Computed values

Calculations on Hf3TiZr4N2 in Fmmm, orthorhombic with PET-MAD-S 1.6 (machine-learned potential) yield a bulk modulus K of 127 GPa.